First-principles data

At the r2SCAN on r2SCAN+rVV10 geometries level, a C atom (in C7H11HfN; bonded to H, 2 C and Hf; one of 5 alike) of the adsorbed product of the step O-H* + O-Hf(C5H5)(NMe2)2* → (O)2Hf(C5H5)(NMe2)* + HNMe2 (earlier: HfCp(NMe2)3 binds at O-H and loses NMe2 as HNMe2) on hydroxylated m-HfO2(001) at a bridging OH coverage of 7.6 nm⁻² (coverage 0.95 × 10¹⁴ cm⁻²) (remark: the product may have lower forms) shows an atoms-in-molecules (AIM) charge on C in the ground state of -0.15 e, a net Bader charge of the core-ionized carbon atom, core-hole charge included of -1.25 e, an increase in the adsorbate's Bader electron population with the core hole (an overestimate of the charge transfer) of 0.21 and a range of initial-state C 1s core-level shifts among like atoms (max − min) of 0.13 eV.

At the DFT-r2SCAN level, C trapped at a vacancy of Ti in orthorhombic TiSi2 [Cmcm, orthorhombic] (C with 3 Si and 2 Ti neighbors) shows a Bader charge on C of -2.48 e and a volume of the C atom's Bader basin of 13.3 Å³.

At the DFT-r2SCAN level, interstitial C in NbSi2 [P6222] (most stable site, C next to 4 Si) shows a Bader charge on C of -2.46 e and a volume of the C atom's Bader basin of 13.4 Å³.

According to r2SCAN on r2SCAN+rVV10 geometries, a C atom (in C2H6In; bonded to 3 H and In; one of 2 alike) of the adsorbed product of the step O-H* + InMe3 → O-InMe2* + CH4 on Si0.5Ge0.5(100) with every Si–Ge dimer saturated by OH (on Si) and H (on Ge), adjacent dimers in a row oppositely oriented (coverage 0.82 × 10¹⁴ cm⁻²) (remark: one random arrangement of the alloy; the product may have lower forms) has an atoms-in-molecules (AIM) charge on C in the ground state of -0.40 e, a net Bader charge of the core-ionized carbon atom, core-hole charge included of -1.21 e, an increase in the adsorbate's Bader electron population with the core hole (an overestimate of the charge transfer) of 0.17 and a range of initial-state C 1s core-level shifts among like atoms (max − min) of 0.19 eV.

According to r2SCAN on r2SCAN+rVV10 geometries, a C atom (bonded to 2 H, O and C; C-O 1.47 Å, C-C 1.51 Å; one of 2 alike) of intact adsorbed Si(OEt)4 on (110) surface of molybdenum with a 2×1 superstructure of oxygen in threefold hollows at half-monolayer coverage (coverage 0.89 × 10¹⁴ cm⁻²) (remark: at best metastable, as a reacted form is lower) has an atoms-in-molecules (AIM) charge on C in the ground state of 0.39 e, a net Bader charge of the core-ionized carbon atom, core-hole charge included of -0.63 e, an increase in the adsorbate's Bader electron population with the core hole (an overestimate of the charge transfer) of 0.39 and a range of initial-state C 1s core-level shifts among like atoms (max − min) of 0.09 eV.

At the r2SCAN on r2SCAN+rVV10 geometries level, a C atom (in CHO; bonded to H and O, and to N of the surface) of reacted HCOOH (split into OH (on Si) and CHO (on N and Si)) on clean β-Si3N4(0001) slab (coverage 0.67 × 10¹⁴ cm⁻²) (remark: the surface is metastable, as it has a lower form; other products may be lower; less sure, as electrons probably drifted into a level that the hole pulls down) shows a net Bader charge of the core-ionized carbon atom, core-hole charge included of 0.14 e and an increase in the adsorbate's Bader electron population with the core hole (an overestimate of the charge transfer) of 1.38.

At the r2SCAN on r2SCAN+rVV10 geometries level, a C atom (in C3H7O; bonded to H, O and 2 C) of reacted iPrOH (split into C3H7O (on Zn) and H (on O)) on (0001) face of wurtzite-structure ZnO after hydroxylation, carrying 5.6 OH bridges per nm² (coverage 0.92 × 10¹⁴ cm⁻²) (remark: the slab has an unscreened polarization field; other products may be lower) shows an atoms-in-molecules (AIM) charge on C in the ground state of 0.61 e, a net Bader charge of the core-ionized carbon atom, core-hole charge included of -0.52 e and an increase in the adsorbate's Bader electron population with the core hole (an overestimate of the charge transfer) of 0.17.

According to r2SCAN on r2SCAN+rVV10 geometries, a C atom (in CH3O; bonded to 3 H and O) of the adsorbed product of the step MeOH → OMe* + H* (MeOH dissociates at a bond to H) on TiO2(110) (rutile, clean surface) (coverage 0.87 × 10¹⁴ cm⁻²) (remark: the product may have lower forms) has an atoms-in-molecules (AIM) charge on C in the ground state of 0.48 e, a net Bader charge of the core-ionized carbon atom, core-hole charge included of -0.57 e and an increase in the adsorbate's Bader electron population with the core hole (an overestimate of the charge transfer) of 0.25.

At the r2SCAN on r2SCAN+rVV10 geometries level, a C atom (bonded to H, N and C; one of 2 alike) of intact adsorbed pyridine on F-terminated Si(111) (one F per top-layer Si atom) (coverage 0.87 × 10¹⁴ cm⁻²) (remark: an idealized termination) shows an atoms-in-molecules (AIM) charge on C in the ground state of 0.40 e.

According to r2SCAN on r2SCAN+rVV10 geometries, a C atom (in a molecule with no bond to the surface; bonded to H, O and C) of intact adsorbed benzaldehyde on silylated SiO2 (α-cristobalite, (101) face) with 2.4 –OSi(CH₃)₃ and 2.4 residual OH per nm² (coverage 0.61 × 10¹⁴ cm⁻²) (remark: one of several forms of this termination; at best metastable, as a reacted form is lower) has an atoms-in-molecules (AIM) charge on C in the ground state of 0.92 e.

According to r2SCAN on r2SCAN+rVV10 geometries, a C atom (in C5H7O2; bonded to H and 2 C) of reacted acetylacetone (enol) (split into C5H7O2 (on Y) and H (on O)) on bare bixbyite Y2O3(111) (coverage 0.52 per nm²) (remark: other products may be lower) has an atoms-in-molecules (AIM) charge on C in the ground state of 0.03 e, a net Bader charge of the core-ionized carbon atom, core-hole charge included of -1.26 e and an increase in the adsorbate's Bader electron population with the core hole (an overestimate of the charge transfer) of 0.15.

At the r2SCAN on r2SCAN+rVV10 geometries level, a C atom (in C10H8Mg; bonded to H and 2 C, and to Ta of the surface; one of 2 alike) of reacted MgCp2 (split into C10H8Mg (on Ta) and 2 × H (on Ta)) on clean (110) surface of tantalum (coverage 0.81 × 10¹⁴ cm⁻²) (remark: other products may be lower) shows an atoms-in-molecules (AIM) charge on C in the ground state of -0.29 e, a net Bader charge of the core-ionized carbon atom, core-hole charge included of -1.25 e, an increase in the adsorbate's Bader electron population with the core hole (an overestimate of the charge transfer) of 0.75 and a range of initial-state C 1s core-level shifts among like atoms (max − min) of 0.08 eV.